{"formula": "m-hafnium(IV) oxide", "case": "N atom occupying an O lattice site paired with a N atom occupying an O lattice site (N_O–N_O)", "xc": "HSE06", "remark": "N_O–N_O(+6) may not be converged", "metastable charge-state transition level (5+/6+) referenced to the VBM [eV]": 1.33, "metastable charge-state transition level (5+/6+) under the CBM [eV]": 4.35}